1. Ca2NiTiO6 (space group R-3): r²SCAN+U magnitude of the Ni quadrupole coupling constant 2.04 MHz, maximum nickel nuclear quadrupole resonance (NQR) frequency 1.02 MHz, electric field gradient Vzz at Ti 0.86 ×10²¹ V/m², electric field gradient asymmetry η at the titanium nucleus 0.00, magnitude of the Ti quadrupole coupling constant 5.13 MHz, maximum titanium nuclear quadrupole resonance (NQR) frequency 1.10 MHz
2. Ti5FeSb2 (space group I4/mcm): r²SCAN Sb 5p orbital occupancy per atom 3.8, occupied Sb 5p band center relative to the Fermi level -3.83 eV
3. YMg9Ag3 (space group C2/m): r²SCAN abs. cross section per particle volume (small sphere in water, 400–700 nm) 16 μm²/μm³, abs. cross section per particle volume (small sphere in water, 700–1350 nm) 4.0 μm²/μm³
4. Mn3OCl5 (space group P-1): r²SCAN+U+rVV10 electric field gradient Vzz at O -7.83 ×10²¹ V/m², electric field gradient asymmetry η at the oxygen nucleus 0.70, magnitude of the O quadrupole coupling constant 4.85 MHz, maximum oxygen nuclear quadrupole resonance (NQR) frequency 1.35 MHz